First-principles data

When N8Sc3Ti5 (space group #166) is calculated with AM05 (remark: doubtful: it includes the strain energy of another functional's geometry), the enthalpy of formation is -2.16 eV per atom.
We ran MACE-MPA-0 (machine-learned potential) on TaNi6Ga (space group P4/mmm) and found that its enthalpy of formation is -0.37 eV per atom.
When C6H12Te2 (space group #2) is calculated with DFT (r2SCAN) (remark: doubtful: it includes the strain energy of another functional's geometry), the enthalpy of formation is -0.04 eV per atom.
We ran PET-OMat-S (machine-learned potential) on Cr2NiS4 (space group #12) and found that its enthalpy of formation is -0.59 eV per atom.
When Co10FeNi (space group #25) is calculated with OFR2 (remark: doubtful: it includes the strain energy of another functional's geometry), the enthalpy of formation is 0.01 eV per atom.
We ran DFT-PBEsol on NaMg4PAs2 (space group P4/mmm) and found that its enthalpy of formation is -0.54 eV per atom.
When Al4Co3Ru (space group #229) is calculated with MACE-MPA-0 (machine-learned potential), the enthalpy of formation is -0.63 eV per atom.
We ran OFR2 on Ga6N2P3Sb (space group Pm) (remark: doubtful: it includes the strain energy of another functional's geometry) and found that its enthalpy of formation is -0.25 eV per atom.
When Ta2Sn3Te10 (space group P-3m1) is calculated with LAK (remark: doubtful: it includes the strain energy of another functional's geometry), the enthalpy of formation is -0.06 eV per atom.
We ran MACE-MPA-0 (machine-learned potential) on Au2InLaZn (space group #129) (remark: doubtful: it relaxed to a cell whose proportions differ from the given one's by over 8%) and found that its enthalpy of formation is -0.54 eV per atom.
When AuCdP (space group #194) is calculated with SCAN, the enthalpy of formation is 0.06 eV per atom.
We ran optB88-vdW on C22H25Br2NO2S2Pb (space group #2) (remark: doubtful: it includes the strain energy of another functional's geometry) and found that its enthalpy of formation is -0.08 eV per atom.
We ran WC on Co2CuTi3 (space group #164) (remark: doubtful: it includes the strain energy of another functional's geometry) and found that its enthalpy of formation is -0.29 eV per atom.
When Se6VW2 (space group #8) is calculated with optB88-vdW (remark: doubtful: it includes the strain energy of another functional's geometry), the enthalpy of formation is -0.59 eV per atom.
When CuSi2V5 (space group #115) is calculated with TM (remark: doubtful: it includes the strain energy of another functional's geometry), the enthalpy of formation is -0.41 eV per atom.
When OSeZn2 (space group #115) is calculated with r2SCAN+D3(BJ), the enthalpy of formation is -1.12 eV per atom.
When InGa3N2As2 (space group R3m) is calculated with SevenNet-0 (machine-learned potential), the enthalpy of formation is 0.04 eV per atom.
We ran DFT-PBEsol on Si3Sn (space group #115) and found that its enthalpy of formation is 0.11 eV per atom.
When CrFe2S4 (space group #2) is calculated with DFT-PBEsol (remark: doubtful), the enthalpy of formation is -0.61 eV per atom.
When BaCaCl6In2 (space group #146) is calculated with hybrid DFT (HSE06), the enthalpy of formation is -1.90 eV per atom.
We ran DFT (r2SCAN) on CrO4Rb3 (space group #121) and found that its enthalpy of formation is -1.93 eV per atom.
When rutile-type iridium dioxide is calculated with vdW-DF (remark: doubtful: it includes the strain energy of another functional's geometry), the enthalpy of formation is -0.95 eV per atom. When IrO2 (P42/mnm) is measured, the formation enthalpy is -241.5 kJ/mol (298 K).
We ran DFT-PBEsol on AsNiZn (space group #31) and found that its enthalpy of formation is -0.20 eV per atom.
We ran OFR2 on Fe2Ni2Pt5Si (space group #123) (remark: doubtful) and found that its enthalpy of formation is -0.17 eV per atom.